First-principles data

[r2SCANh] BaSnAs2 (I4/mcm): formation energy per atom = -0.8 eV per atom
[HSE06] Mg2BeO3 (C2/c): formation energy per atom = -2.7 eV per atom
[r2SCAN+rVV10] Ni(BF₄)F₂ (C2/m): formation energy per atom = -2.5 eV per atom
[r²SCAN] NdCoSi₂ (Cmcm): formation energy per atom = -0.7 eV per atom
[r2SCAN+rVV10] Ni₄Ga₃Sb (Im3̄m): formation energy per atom = -0.2 eV per atom
[r²SCAN] Co15Ni3Pb (P-3): formation energy per atom = 0.1 eV per atom
[PBEsol] CoPt4 (I4/mmm): formation energy per atom = 0.0 eV per atom
[r2SCAN+rVV10] K₃VS₄ (Pnma): formation energy per atom = -1.4 eV per atom
[r²SCAN] Zr₂AuGa (Amm2): formation energy per atom = -0.6 eV per atom
[r²SCAN] Sc₂MoO₆ (P2/c): formation energy per atom = -3.1 eV per atom
[r2SCAN+rVV10] ZrS₂ (Fd3̄m): formation energy per atom = -1.8 eV per atom; vs experimental value: ZrS2 (P-3m1): formation enthalpy -135.3 kcal/mol (298 K)
[r²SCAN] Fe₇Pd₃ (P4/mmm): formation energy per atom = 0.0 eV per atom
[HSE06] MgBe2(PO4)2 (R3): formation energy per atom = -2.6 eV per atom
[r²SCAN] BaLaCuH₄O (Ama2): formation energy per atom = -1.1 eV per atom
[r²SCAN] rock-salt NbC (Fm3̄m): formation energy per atom = -0.6 eV per atom; vs experimental value: formation enthalpy -33.6 kcal/mol (cubic)
[r²SCAN] KNbO₂ (P6₃/mmc): formation energy per atom = -2.3 eV per atom